Computed values

crystal; symmetry; system; functional; remark; result
(11-20) MgSc2Hf surface; #166; 11.1 Å thick layer; DFT-PBEsol; -; density of states within about 0.2 eV of the Fermi level 1.329 states/eV per atom
Y4PdCu2Zn; -; (11-20) film, approx. thickness: 7 Å, orientation: {110} (parent cubic basis), substitution: Ag for outermost Cu; DFT (LDA); -; density of states within about 0.2 eV of the Fermi level 0.875 states/eV per atom
ordered RhIn0.2Al0.8; #123; -; hybrid DFT (HSE06); -; density of states within about 0.2 eV of the Fermi level 0.215 states/eV per atom
(11-20) CoCuAl3 surface; #160; 6.8 Å thick layer; DFT-PBEsol; -; "density of states within about 0.2 eV of the Fermi level 0.633 states/eV per atom; spin polarisation near the Fermi level -33.50 %; largest spin moment on one atom 1.470 μB"
Pd5Ni2; I4/mmm; (100) surface, 4.0 Å film; DFT (r2SCAN); -; "density of states within about 0.2 eV of the Fermi level 1.064 states/eV per atom; spin polarisation near the Fermi level -56.22 %; largest spin moment on one atom 1.004 μB"
Ta2PtPd4; C2/m; (100) surface, 4.4 Å film; SOGGA; doubtful; density of states within about 0.2 eV of the Fermi level 0.650 states/eV per atom
V4SnC2Se; #187; -; DFT-PBEsol; -; "density of states within about 0.2 eV of the Fermi level 0.729 states/eV per atom; shear modulus (Hill average) 94.50 GPa; Young's modulus (Hill average) 240.5 GPa; elastic constant C11 287.6 GPa; elastic constant C12 87.71 GPa; elastic constant C13 136.1 GPa"
(100) YbMn2Ge2 surface; #139; 7.8 Å thick layer; optB86b-vdW; 4f moments left out; "density of states within about 0.2 eV of the Fermi level 0.570 states/eV per atom; spin polarisation near the Fermi level -26.37 %; largest spin moment on one atom 2.802 μB"
(100) Ca2MgRh2 surface; #127; 13.9 Å thick layer; DFT (r2SCAN); -; density of states within about 0.2 eV of the Fermi level 0.358 states/eV per atom
(11-20) TiZnGa surface; #187; 4.2 Å thick layer; DFT-PBEsol; -; density of states within about 0.2 eV of the Fermi level 1.249 states/eV per atom
(100) LaPd2Ga2 surface; #129; 6.6 Å thick layer; DFT (r2SCAN); -; density of states within about 0.2 eV of the Fermi level 0.524 states/eV per atom
WRuCu2Al6; #38; -; DFT (LDA); -; density of states within about 0.2 eV of the Fermi level 0.447 states/eV per atom